[r2SCAN+rVV10//rev-vdW-DF2] bond-breaking step MoCl5* → MoCl4* + Cl* on silicon-precovered molybdenum (110), 10.7 Si nm⁻², surface cell area 1.12 nm² (remark: the same calculation in rev-vdW-DF2 missed its lab check on clean surfaces' barriers; no saddle, as the path falls straight to the products): energy of the highest point on the proposed path relative to the gas-phase reactant = -3.30 eV
[r2SCAN+rVV10] Si(100)-(2×1), with one H on each dimer atom, etch step (*Si)SiBr3 + HBr(g) → *SiH + SiBr4(g) (HBr breaking the last Si-Si back bond; once the site has reacted with 2 HBr), 1.18 nm² cell (remark: not checked against measurements): adsorption energy of the pre-reaction complex (negative if exothermic) = -0.22 eV
[DD-PBE0] one H2O molecule incorporated in a-InGaZnO4 (intact or as two OH groups), mean of void-adjacent sites (remark: a learned potential made the glass; not checked against measurements, and a related check on crystals missed): reaction energy for dissociation of the molecule into two hydroxyls = -0.35 eV
[r2SCAN+rVV10] 5-cation-layer free-standing R3 HfO2(111) slab, indexed on a 5.1 × 5.1 × 5.1 Å cell, with 1 × (OH⁻ added on the positive face and H⁺ added on the negative face) per 44 Å² cell, faces named by its polarization as cut (remark: not checked against measurements; the film left that phase as it relaxed, and what it became depends on the search): slab energy in excess of the bulk crystal and free H2O at 0 K, divided by the total area of both surfaces = 0.794 J m⁻², relative energy ΔE taking the bulk m-phase (P21/c) and isolated H2O at 0 K as zero = 407.5 meV per cation
[transition-state theory on HSE06-D3(BJ)//r2SCAN+rVV10] a-SiO2 slab with 4.1 surface OH per nm², RuO4 adsorbed on a full inhibitor layer of acetic acid (bound by AcOH + OH* → C2H3O2* + H2O; 3.4 per nm²), at a gas pressure of 10 Pa, in a 1.45 nm² simulation cell (remark: not checked against measurements; one patch of a glass that a learned potential made; the slab has a lower form; with estimated vibrations): base-10 logarithm of the equilibrium fractional coverage of the intact adsorbate at 250 °C, without reactions = -6.6
[rev-vdW-DF2] dissociation step *RuO(CH2CHCHCH2) → *RuO + *CH2CHCHCH2 on the (10-11) facet of Ru (remark: this method puts whole depositions too far uphill): surface reaction energy ΔE, each adsorbate in its own cell = -0.12 eV
[r2SCAN+rVV10] hydroxyl-covered α-Al2O3(0001) surface bearing 15.3 bridging OH groups nm⁻², reaction O-H* + O-InMe2* → (O)2InMe* + CH4 (later ligand exchange; following O-H* + InMe3 → O-InMe2* + CH4; the grafted In is bonded to one O and one OH of the surface), 1.37 nm² surface cell: zero-point energy difference between transition state and initial state = -0.14 eV, zero-point correction to ΔE_rxn, to the separated products = -0.05 eV
[transition-state theory on rev-vdW-DF2//r2SCAN+rVV10] bare TiN(100) slab, H2O adsorbed on a full inhibitor layer of butanethiol (bound by BuSH → C4H9S* + ½ H2; 5.6 per nm²), 1.78 nm² supercell (remark: r2SCAN+rVV10 missed its lab check on layers' densities and losses; includes a rearrangement of the surface): Arrhenius Ea for molecular desorption at 250 °C = 0.55 eV, log10 k_des (k_des in s⁻¹) for desorption of the intact molecule at 150 °C = 10.5, log10 k_des (k_des in s⁻¹) for desorption of the intact molecule at 250 °C = 11.8, log10 k_des (k_des in s⁻¹) for desorption of the intact molecule at 350 °C = 12.7
[ωB97M-V without VV10//ωB97X-D3(BJ)] gaseous SiMe(OH)2, name: dihydroxo(methyl)silicon (remark: not checked against measurements): mean static electronic polarisability = 8.01 Å^3
[transition-state theory on r2SCAN+rVV10] amorphous Si3N4 with 4.3 NH2 and 4.3 NH per nm², reaction N-H* + Ru(tmm)(CO)3 → N-Ru(CO)3(tmm·H)* (Ru(tmm)(CO)3 = tricarbonyl(trimethylenemethane)ruthenium) at a full inhibitor layer of butylamine (bound by BuNH2 → C4H11N*; 1.7 per nm²), 1.16 nm² cell, gas at 10 Pa (remark: not checked against measurements; a higher saddle may lie on the way; an unconfirmed saddle; its edge-sharing tetrahedra may be unusually reactive; one patch of a glass that a learned potential made; other bonds change too; the product can fall back, so it assumes a further step that takes 1 s; the slab has a lower form; with estimated vibrations): log10(net TOF / s⁻¹) at 150 °C, without competing reactions = -7.9, log10(net TOF / s⁻¹) at 250 °C, without competing reactions = -6.7, log10(net TOF / s⁻¹) at 350 °C, without competing reactions = -6.7
[r2SCAN-D4//ωB97X-D3(BJ)] gas-phase dissociative ionization e⁻ + Rh(thd) → Rh + thd⁺ (rearranged) + 2 e⁻, thd: 2,2,6,6-tetramethyl-3,5-heptanedionato (remark: not checked against measurements; a ground state's spin is unsure; an atom's spin-orbit lowering may be too small): thermodynamic threshold energy at 0 K = 9.54 eV
[ωB97M-V/C-PCM//B3LYP-D4 with no outer waters and a literature proton hydration energy] aqueous-phase deprotonation reaction [Ga(C5H7O2)(H2O)4]²⁺ → [Ga(C5H7O2)(OH)(H2O)3]⁺ + H⁺, ligand, in any protonation state: acetylacetonate (remark: the same calculation in ωB97M-V/SMD missed its lab check): ionisation constant pKa at 25 °C = -6.3